{"compound": "Si2CGe", "space_group": "P63mc", "system": "(11-20) face, film 5.1 angstroms in thickness", "method": "PBEsol", "density of electronic states g(E) within roughly 0.2 eV on either side of the Fermi level [states/eV per atom]": 0.514}
{"compound": "PbAu2P2", "space_group": "Cmcm", "method": "LDA", "density of electronic states g(E) within roughly 0.2 eV on either side of the Fermi level [states/eV per atom]": 0.314}
{"compound": "B20 MnSi", "system": "(0 0 1) face, film 8.9 angstroms in thickness", "method": "LDA", "density of electronic states g(E) within roughly 0.2 eV on either side of the Fermi level [states/eV per atom]": 0.708, "degree of spin polarisation around EF [%]": -25.47, "largest atomic spin magnetic moment [Bohr magnetons]": 2.429}
{"compound": "marcasite FeTe2", "space_group": "Pnnm", "system": "(010) surface, 12.5 Å film", "method": "r2SCAN", "remark": "doubtful", "density of electronic states g(E) within roughly 0.2 eV on either side of the Fermi level [states/eV per atom]": 0.411}
{"compound": "NbS2", "space_group": "P63mc", "method": "PBEsol", "density of electronic states g(E) within roughly 0.2 eV on either side of the Fermi level [states/eV per atom]": 0.556}
{"compound": "InAg2", "space_group": "R-3m", "system": "(11-20) face, film 6.3 angstroms in thickness", "method": "PBE", "density of electronic states g(E) within roughly 0.2 eV on either side of the Fermi level [states/eV per atom]": 0.439}
{"compound": "Ga2Zr", "space_group": "Cmmm", "system": "(0 1 0) face, film 19.5 angstroms in thickness", "method": "PBE", "density of electronic states g(E) within roughly 0.2 eV on either side of the Fermi level [states/eV per atom]": 0.371}
{"compound": "rhombohedral Bi", "system": "(11-20) face, film 9.1 angstroms in thickness", "method": "AM05", "remark": "doubtful", "density of electronic states g(E) within roughly 0.2 eV on either side of the Fermi level [states/eV per atom]": 0.256}
{"compound": "L10 AuCu", "space_group": "P4/mmm", "system": "(110) surface, 4.0 Å film", "method": "PBEsol", "density of electronic states g(E) within roughly 0.2 eV on either side of the Fermi level [states/eV per atom]": 0.333}
{"compound": "WMoIn2As2", "space_group": "C2/m", "system": "(100) surface, 4.7 Å film", "method": "PBEsol", "density of electronic states g(E) within roughly 0.2 eV on either side of the Fermi level [states/eV per atom]": 1.096}
{"compound": "Ag", "system": "(001) slab, thickness of about 10 Å, with substitution of the outermost Ag by Au", "method": "WC", "density of electronic states g(E) within roughly 0.2 eV on either side of the Fermi level [states/eV per atom]": 0.276}
{"compound": "Ta2CSe", "space_group": "P-6m2", "system": "(11-20) face, film 9.5 angstroms in thickness", "method": "PBE", "density of electronic states g(E) within roughly 0.2 eV on either side of the Fermi level [states/eV per atom]": 0.420}
{"compound": "Al4Sr", "space_group": "I4/mmm", "system": "(1 0 0) face, film 6.6 angstroms in thickness", "method": "PBE", "remark": "doubtful", "density of electronic states g(E) within roughly 0.2 eV on either side of the Fermi level [states/eV per atom]": 0.559}
{"compound": "Nb2AsP", "space_group": "Imm2", "system": "(010) surface, 5.1 Å film", "method": "PBE", "density of electronic states g(E) within roughly 0.2 eV on either side of the Fermi level [states/eV per atom]": 0.880}
{"compound": "Au2Ti", "space_group": "I4/mmm", "system": "(0 0 1) face, film 12.7 angstroms in thickness", "method": "AM05", "density of electronic states g(E) within roughly 0.2 eV on either side of the Fermi level [states/eV per atom]": 1.091, "degree of spin polarisation around EF [%]": 10.84, "largest atomic spin magnetic moment [Bohr magnetons]": 0.319}
{"compound": "Sn8AuPd", "space_group": "C222", "method": "vdW-DF-cx", "density of electronic states g(E) within roughly 0.2 eV on either side of the Fermi level [states/eV per atom]": 0.378}
{"compound": "AlNi", "space_group": "Pmmn", "system": "(0 0 1) face, film 5.1 angstroms in thickness", "method": "PBE", "density of electronic states g(E) within roughly 0.2 eV on either side of the Fermi level [states/eV per atom]": 0.562}
{"compound": "In3Ni2", "system": "(0001) slab, ~11 Å thick", "method": "PBEsol+SOC", "density of electronic states g(E) within roughly 0.2 eV on either side of the Fermi level [states/eV per atom]": 0.469}
{"compound": "NbTaCN", "space_group": "Cm", "system": "(0 1 0) face, film 6.0 angstroms in thickness", "method": "PBE", "density of electronic states g(E) within roughly 0.2 eV on either side of the Fermi level [states/eV per atom]": 0.666}
{"compound": "Ca2N", "space_group": "R-3m", "system": "(11-20) face, film 3.6 angstroms in thickness", "method": "PBEsol", "remark": "doubtful", "density of electronic states g(E) within roughly 0.2 eV on either side of the Fermi level [states/eV per atom]": 0.350}
{"compound": "L12 In3Sc", "system": "(1 1 1) face, film 10.3 angstroms in thickness", "method": "LDA", "remark": "doubtful", "density of electronic states g(E) within roughly 0.2 eV on either side of the Fermi level [states/eV per atom]": 0.552}
{"compound": "ScTaAl2", "space_group": "Pmn21", "system": "(100) surface, 7.6 Å film", "method": "BLYP", "density of electronic states g(E) within roughly 0.2 eV on either side of the Fermi level [states/eV per atom]": 0.845}
{"compound": "W5Mo2", "space_group": "Fmmm", "method": "r2SCAN", "density of electronic states g(E) within roughly 0.2 eV on either side of the Fermi level [states/eV per atom]": 0.469}
{"compound": "ZrHfN", "space_group": "Pmn21", "system": "(1 0 0) face, film 4.9 angstroms in thickness", "method": "r²SCAN+SOC", "density of electronic states g(E) within roughly 0.2 eV on either side of the Fermi level [states/eV per atom]": 0.875}